DFT results

an extra O atom in amorphous Ti38B25N37 (mean over cells) was studied in DFT (r2SCAN) (remark: not checked against measurements; a cell of the glass isn't fully settled; a most stable site has a host atom moved to another place, and a lower one may have been missed; a site's energy may be too low, if the glass itself settled; a learned potential made the glass), where its zero-point correction to the solution energy at the most stable site (from triplet O2 gas) equals 0.03 eV.
an extra N atom in amorphous Ta75Si25 (mean over cells) was studied in DFT (r2SCAN) (remark: not checked against measurements; the glass itself settled at a site, which makes this unsure; a most stable site has a host atom moved to another place, and a lower one may have been missed; a learned potential made the glass), where its ΔE_ZPE for the solution energy at the most stable site from N₂(g) equals 0.02 eV and its ZPE correction to the diffusion activation energy equals -0.03 eV.